Simulation summary

Crystal	Case	Theory	⁷Li isotropic hyperfine coupling constant [MHz]	⁷Li dipolar hyperfine coupling T (A∥ = a_iso + 2T) [MHz]	⁷Li quadrupolar coupling constant CQ [MHz]	∫(ρ↑ − ρ↓) dV over the atom's Voronoi cell [electrons]
GaN	defect pair of a substitutional Ca impurity at the Ga site and a substitutional Li impurity at the Ga site, charge -2, spin 1/2, about Cs symmetry, nucleus: Li with 4 N at 1.99 to 2.07 Å, part of the defect, 2.07 Å from the atom with the most spin	HSE	-3.34	2.68	-0.18	0.003